DFT results

crystal; space group; functional; remark; result
Al3Ga2PtSc3; P-62m; r2SCAN meta-GGA; -; "stiffness matrix element C11 202 GPa; stiffness matrix element C12 49.5 GPa; stiffness matrix element C13 70.3 GPa; stiffness matrix element C33 210 GPa; stiffness matrix element C44 99.4 GPa"
C16H20F12O4; P-1; HSE06 hybrid DFT; -; theoretical energy gap 8.09 eV
Pt3Rh2; I4/mmm; r2SCAN meta-GGA; -; "logarithmic derivative of the magnetic moment with respect to volume 4.39; bulk modulus B 261 GPa"
CrTlK2I6; R-3; r2SCAN+U+rVV10 shifted to the HSE06 gap; -; "ordinary index n_o at 589 nm (E ⊥ c) 2.50; refractive index along the c axis at 589 nm 2.80"
V2Mg2CuO8; P21/c; r2SCAN meta-GGA; -; "hole effective mass m_h* at 12° from the (001) normal 12 mₑ; m* of holes at 12° from the a-axis 37 mₑ; effective mass of holes in the b direction 41 mₑ"
TbHoNCl3; C2/m; HSE06 hybrid DFT; 4f levels left out; theoretical energy gap 3.04 eV
Zn3Rh4Hf; P4/mmm; r2SCAN meta-GGA; -; "ratio of absorption cross-section to particle volume for a small sphere suspended in water at wavelengths of 400 to 700 nm 13 μm²/μm³; ratio of absorption cross-section to particle volume for a small sphere suspended in water at wavelengths of 700 to 1350 nm 6.0 μm²/μm³"
wollastonite-type CaGeO3; -; r2SCAN meta-GGA; -; "mean atoms-in-molecules (AIM) charge on Ca 1.64 e; mean atoms-in-molecules (AIM) charge on Ge 2.45 e; mean atoms-in-molecules (AIM) charge on O -1.36 e"
Fe5MnW2B2; P4/mbm; r2SCAN meta-GGA; -; "mean W Bader volume 14.1 Å^3; mean Mn Bader volume 10.6 Å^3; mean Fe Bader volume 10.3 Å^3; mean B Bader volume 7.8 Å^3"
CaSrBa; Fmm2; r2SCAN meta-GGA; -; ρλ product along the least favorable axis 57.8 ×10⁻¹⁶ Ω m²
In2Pd3Zr; P4/mmm; r2SCAN meta-GGA; -; ρλ product along the least favorable axis 53.0 ×10⁻¹⁶ Ω m²
In3MnSc3Ge2; P-62m; r2SCAN meta-GGA; -; "electric field gradient V_zz at Sc 0.42 ×10²¹ V/m²; η of the EFG at Sc 0.06; magnitude of e²qQ/h at the Sc site 2.22 MHz; position of the highest-frequency peak in the scandium NQR spectrum 0.475 MHz; electric field gradient V_zz at Mn 1.61 ×10²¹ V/m²; η of the EFG at Mn 0.00"
Cu6AgSn; P-6m2; r2SCAN meta-GGA; -; "spectral reflectance R(λ) at 450 nm 60 %; spectral reflectance R(λ) at 550 nm 66 %; spectral reflectance R(λ) at 633 nm 80 %; spectral reflectance R(λ) at 650 nm 81 %"
Cu6Zn5Si; Cmmm; r2SCAN meta-GGA; -; "ε′(633 nm) -6.7; imaginary part of the dielectric function at 633 nm 13"
SnInTlBr6; P312; r2SCAN+SOC; -; r2SCAN-calculated gap including spin-orbit effects 1.90 eV
SnGaSc2; P21/m; r2SCAN meta-GGA; -; DOS at the Fermi level (SOC included) 0.67 per eV per atom
PdNi4La2As3; P-4m2; r2SCAN meta-GGA; -; "imaginary part of the interband dielectric function at 3 eV 10; imaginary part of the interband dielectric function at 5 eV 7.5"
Zn4ZrSr; P6/mmm; r2SCAN meta-GGA; -; "electric field gradient V_zz at Sr -8.28 ×10²¹ V/m²; η of the EFG at Sr 0.00; magnitude of e²qQ/h at the Sr site 61.0 MHz; position of the highest-frequency peak in the strontium NQR spectrum 10.2 MHz; electric field gradient V_zz at Zr 0.94 ×10²¹ V/m²; η of the EFG at Zr 0.00"
CsRbPuO3; C2/c; r2SCAN+U; -; "mean Cs Bader volume 36.5 Å^3; mean Rb Bader volume 30.5 Å^3; mean Pu Bader volume 20.0 Å^3; mean O Bader volume 19.6 Å^3"
RhCu3; Cmmm; r2SCAN meta-GGA; -; "electric field gradient V_zz at Rh 3.43 ×10²¹ V/m²; η of the EFG at Rh 0.60"
PdSrP2O7; Imma; r2SCAN meta-GGA; -; "mean atoms-in-molecules (AIM) charge on Sr 1.74 e; mean atoms-in-molecules (AIM) charge on Pd 0.95 e; mean atoms-in-molecules (AIM) charge on P 3.86 e; mean atoms-in-molecules (AIM) charge on O -1.49 e"
ZnNa3K3F8; R-3m; r2SCAN meta-GGA; -; "mean K Bader volume 18.3 Å^3; mean Na Bader volume 8.4 Å^3; mean Zn Bader volume 8.8 Å^3; mean F Bader volume 16.6 Å^3"
Sb3PoBr7; Cm; r2SCAN+rVV10; -; formation energy -0.55 eV per atom
In3AgAc2; Cm; r2SCAN meta-GGA; -; "Ag–In nearest-neighbor distance 2.88 Å; shortest In–In distance 2.94 Å; Ac–In nearest-neighbor distance 3.43 Å"